Computed values

compound  case  theory  remark  result
amorphous Na2Si2O5  one Ar atom, at one cell's bottleneck, in a ring of 2 Na, 4 Si and 6 O atoms, centred 2.14 Å from the nearest atom of the undisturbed glass, closest contact Ar to O 2.58 Å  transition-state theory on r2SCAN+rVV10  not checked against measurements; a learned potential made the glass; uncertain by an order of magnitude or more; a real film may be far more permeable  log10 of that cell's dilute-gas permeability in mol/(m s Pa) at 25 °C -42.1; log10 of that cell's dilute-gas permeability in mol/(m s Pa) at 200 °C -31.7; log10 of that cell's dilute-gas permeability in mol/(m s Pa) at 400 °C -26.4
a-GeS2  one H2O molecule  transition-state theory on r2SCAN on r2SCAN+rVV10 geometries  not checked against measurements; a learned potential made the glass; may hold only below about 10^3 Pa; uncertain by an order of magnitude or more; a real film may be far more permeable; in some cells a lower path may be missing, or what the saddle joins is unconfirmed, or the barrier is only a lower bound for its path, or one of the path's saddles is unconfirmed, so the barrier may be too low, or the top is approximate, as no saddle converged  log10 of the permeability coefficient in mol/(m·s·Pa) at infinite dilution and 25 °C, median over 5 simulation cells -17.9
a-CaMgSi2O6  one triplet O2 molecule, at one cell's bottleneck, in a ring of 1 Ca, 5 Si and 6 O atoms, centred 1.24 Å from the nearest atom of the undisturbed glass, closest contact O to Ca 2.34 Å  transition-state theory on r2SCAN+rVV10  not checked against measurements; a learned potential made the glass; bonds of the glass change; the search can miss sites where the gas takes an electron or reacts; a lower path may be missing; uncertain by an order of magnitude or more; a real film may be far more permeable  log10 of that cell's dilute-gas permeability in mol/(m s Pa) at 25 °C -55.8; log10 of that cell's dilute-gas permeability in mol/(m s Pa) at 200 °C -41.0; log10 of that cell's dilute-gas permeability in mol/(m s Pa) at 400 °C -33.5; log10 of that cell's dilute-gas permeability in mol/(m s Pa) at 900 °C -25.8
a-As2Se3  one NH3 molecule, one amorphous cell, at the diffusion path's bottleneck, nearest atom 2.03 Å from its center in the gas-free matrix, minimum penetrant–matrix distance H–Se 2.57 Å  transition-state theory on r2SCAN+rVV10  not checked against measurements; a learned potential made the glass; a lower path may be missing; uncertain by an order of magnitude or more; a real film may be far more permeable  log10 of that cell's dilute-gas permeability in mol/(m s Pa) at 200 °C -20.0; log10 of that cell's dilute-gas permeability in mol/(m s Pa) at 400 °C -18.4